{"compound": "Cd₂Se₂TeZn", "space_group": "Imm2", "method": "DFT (PBE)", "CBM effective mass [mₑ]": 0.05}
{"compound": "H₂KNaO₂", "space_group": "Pm", "method": "DFT (PBEsol)", "CBM effective mass [mₑ]": 0.48}
{"compound": "Ge₄SSe₃", "space_group": "Pm", "method": "GLLB-SC", "CBM effective mass [mₑ]": 0.26}
{"compound": "NaAgSe", "space_group": "P4/nmm", "system": "1 + 1 superlattice", "method": "DFT (r2SCAN)", "CBM effective mass [mₑ]": 0.14}
{"compound": "Hf2ZrTiO8", "space_group": "P-4m2", "system": "1 + 1 superlattice", "method": "GLLB-SC", "CBM effective mass [mₑ]": 1.86}
{"compound": "MgPbSe₂", "space_group": "P6₃mc", "method": "MS2", "CBM effective mass [mₑ]": 0.74}
{"compound": "AsGaIn₂P₂", "space_group": "Imm2", "method": "MS2", "CBM effective mass [mₑ]": 0.07}
{"compound": "CdSeTeZn", "space_group": "Pmm2", "system": "superlattice with 1/1 periodicity", "method": "DFT (PBEsol)", "CBM effective mass [mₑ]": 0.07}